According to DFT (r2SCAN), polar orthorhombic (Pca21) HfO2 with La on 12.5% of the cation sites and F on 6.25% of the anion sites (stress-free, one quasi-random Hf28La4O60F4 cell, single domain, axis 1 the long one and 3 along the polarization as counted from fluorite) (remark: not checked against measurements) has an elastic constant C11 of 318 GPa, an elastic constant C22 of 353 GPa, an elastic constant C33 of 366 GPa, an elastic constant C23 of 135 GPa, an elastic constant C13 of 110 GPa and an elastic constant C12 of 127 GPa.
According to r2SCAN+rVV10, the reaction Sr-O + HF → Sr-F + H-O of one molecule with one Sr-O bond in amorphous SrTiO3 (at one 2.66 Å bond picked for a low transition state, with the attacked Sr bonded to 7 O, and the leaving O to 1 Ti and 3 Sr at angles of 81°, 107° and 136° to the bond, in the product) (remark: a learned potential made the glass; other bonds change too; the molecule falls apart with no barrier; the attacked bond doesn't fully break) has a distance from the attacked Sr to the leaving O of 2.82 Å, a distance from the attacked Sr to the molecule's F of 2.60 Å, a distance from the molecule's F to the transferred H of 1.52 Å and a distance from the leaving O to the transferred H of 1.02 Å.
According to r2SCAN on HSE06 geometries, a Ga_As-S_As pair in AsGa (charge 0, spin 1/2, about C1 symmetry, nucleus: As with 4 Ga at 2.45 to 2.49 Å, 3.94 Å from the atom with the most spin) (remark: sensitive to the k-mesh) has a net spin on the atom (in its Voronoi cell) of 0.063 electrons.
At the PBEsol on HSE06 geometries level, a Ga_Al-N_O pair in α-Al2O3 (charge +2, spin 1/2, about C1 symmetry, nucleus: Al with 5 O at 1.84 to 1.96 Å and 1 N at 2.10 Å, 2.1 Å from the atom with the most spin) shows a quadrupole coupling eQVzz/h of ²⁷Al of 4.02 MHz and a net spin on the atom (in its Voronoi cell) of 0.005 electrons.
According to rev-vdW-DF2, Al(CH3) adsorbed on Ir(100) (surface cell area 1.19 nm²) has a work function (9.2 per nm²) of 4.96 eV, a mean Bader charge per adsorbate (9.2 per nm²) of 1.37 e, a work function (10.1 per nm²) of 4.90 eV and a mean Bader charge per adsorbate (10.1 per nm²) of 1.37 e.
According to ωB97X-D3(BJ), the product complex of the gas-phase protolysis Rh(hfac)(CO)2 + CH3CH(CH3)OH → Rh(CH3CH(CH3)O)(CO)2 + Hhfac (singlet; Hhfac: hexafluoroacetylacetone (enol), hfac: hexafluoroacetylacetonate) has an entropy at 298 K and 1 bar relative to the separated reactants of -169.1 J/(mol K), a Rh-C distance (additional bond between the two reactants) of 2.31 Å, a Rh-C Mayer bond order (additional bond between the two reactants) of 0.20, a Rh-H distance (additional bond between the two reactants) of 1.80 Å, a Rh-H Mayer bond order (additional bond between the two reactants) of 0.28 and a O-H distance (additional bond between the two reactants) of 1.69 Å.
At the hybrid DFT (HSE06) level, a B_C-B_Si pair in zinc-blende CSi (3C polytype, charge +1, spin 1/2, about Cs symmetry, nucleus: B with 3 C at 1.64 Å, part of the defect, 2.51 Å from the atom with the most spin) (remark: probably depends on the cell's size; in a test radical the isotropic part was over 25% off the all-electron value) shows a principal ¹¹B hyperfine value (smallest in size) of -1.41 MHz, a principal ¹¹B hyperfine value (middle in size) of -1.83 MHz, a principal ¹¹B hyperfine value (largest in size) of -3.12 MHz and a core-polarization part of the isotropic ¹¹B hyperfine coupling of -0.60 MHz.
According to DFT (r2SCAN), C on O's site next to W on Hf's site in HfZrO4 (space group Pc) (polar orthorhombic phase, Hf and Zr in alternate (001) planes, charge 0, on the O site with 2 Hf at 2.04 to 2.13 Å and 1 Zr at 2.17 Å, atom: Hf with 6 O at 2.04 to 2.24 Å and 1 C at 2.28 Å, 2.3 Å from the defect) has a Bader charge of Hf (ground state) of 2.59 e and a change in the Bader charge of Hf (from the perfect crystal) of -0.07 e.
According to r2SCAN + Landauer transport, the (31-44) twin grain boundary in hcp titanium (remark: this method missed its lab check; its magnetic state is unsure) has a specific resistance of one spin channel alone (spin up) of 4.65 fΩ m² and a specific resistance of one spin channel alone (spin down) of 5.41 fΩ m².
At the r2SCAN-D4/SMD//B3LYP-D4 level, aqueous-phase OH⁻ attack cleaving the Ge–N linkage of the GeF3-NHGe(OH)3 cluster representing an oxidized germanium nitride surface (3 additional explicit H₂O, etchant at 1 mol L⁻¹, associative reaction path) (remark: this method missed its lab check; in ωB97M-V/SMD it lies below a neighboring minimum, so is no barrier from that side) shows a Gibbs energy of the second transition state relative to the separated reactants (2 H transfers, 25 °C) of -62.3 kJ/mol and a Gibbs energy of the third transition state relative to the separated reactants (Ge-O forms, 25 °C) of -87.5 kJ/mol.
According to DFT (r2SCAN), Pt at the Σ9 (221)[1-10] symmetric tilt grain boundary in bcc Mo (one solute atom per 0.89 nm²) (remark: not checked against measurements) has a free-surface segregation energy from a substitutional site in bulk Mo (negative if bound) (solute at its most stable site on either fracture surface) of -1.71 eV.
At the DFT (r2SCAN) level, a Ga atom (bonded to 4 O; 3.75 Å from the defect) at an O vacancy (charge +2; the missing O was bonded to 2 Ga and 1 Zn; nearest metals Ga at 1.7 Å, Ga at 2.3 Å, Zn at 2.5 Å, Ga at 3.4 Å and Zn at 3.7 Å) in a-InGaZnO (In:Ga:Zn = 2:3:1) (remark: not checked against measurements; a learned potential made the glass; includes a lasting rearrangement of the glass; without the cell's charged background, about 0.2 eV higher per unit of positive charge; with the core hole its sign may differ) shows an initial-state Ga 1s binding-energy shift (relative to its element's mean in the defect-free film) of 0.13 eV and an initial-state Ga 1s binding-energy shift (relative to the same atom without the defect) of 0.03 eV.
At the RPBE//rev-vdW-DF2 level, MoI4* → MoI3* + I* on the Mo/N-terminated β-Mo2N(001) surface (remark: the program warned about an electronic state; it probably has a faster way to split; no saddle, as the path falls straight to the products; a reactant or product has no intact minimum; further bonds break past the saddle) shows an energy of the proposed path's top relative to the gas-phase reactant of -3.85 eV.
At the LC-ωPBE-D3(BJ)/SMD//B3LYP-D4 level, the breaking of the Si-N bond by H2PO4⁻(aq) in SiN_x modeled as the cluster Si(NHSiH3)(OH)2-NHSiH3 (3 additional explicit H₂O, etchant at 1 mol L⁻¹, associative reaction path) (remark: this method missed its lab check; ωB97M-V's Si-N barriers are far below those from measured etch rates) shows a Gibbs energy barrier at 25 °C (largest rise from the reactants or any minimum reached first) of 53.5 kJ/mol and a log10 of the Eyring rate per bond in s⁻¹ (25 °C, 1 mol/L of etchant) of 3.4.
According to DFT (r2SCAN), hafnium interstitial in amorphous TaC (relaxed from the largest voids, site-averaged) (remark: a learned potential made the glass) has a Bader charge of Hf (at the easiest hop's saddle) of 1.75 e, a Bader volume of Hf (at the easiest hop's saddle) of 13.3 Å³, a magnetic moment of Hf (at the easiest hop's saddle) of 0 μB and a distance from Hf to its nearest atom (at the easiest hop's saddle) of 2.23 Å.
At the TASK level, interstitial H near the interface of amorphous SiO2 on β-Ga2O3(-201) (0.1 Å into the β-Ga2O3 from interface 2, bonded to 1 O at charge +1, bonded to 1 Ga at charge -1) (remark: one site in one model; its depth differs with its charge; the same calculation in HSE06 missed its lab check) shows a transition level above valence band of β-Ga2O3 (+1/-1) of 3.33 eV.